intermediate in the aqueous cleavage of the Si-B bond of SiH2(OH)-BH3⁻ (a cluster model of boron-doped silicon) by HF, 3 further explicit waters, etchant at 1 mol/L, direct path with no adduct; at this point: with the bond whole by ωB97M-V/SMD//B3LYP-D4 => WBI of the Si–B bond to the leaving group 0.35, partial charge on the central Si from IAO population analysis 1.25 e, leaving B atom charge (IAO) -0.36 e
aqueous Si(OH)3-BH3⁻, bond at the dash intact, prior to any attack by ωB97M-V/SMD//B3LYP-D4 => WBI of the Si–B bond to the leaving group 0.97, partial charge on the central Si from IAO population analysis 1.61 e, leaving B atom charge (IAO) -0.82 e, HOMO eigenvalue -9.027 eV, LUMO level (possibly a diffuse orbital) 0.814 eV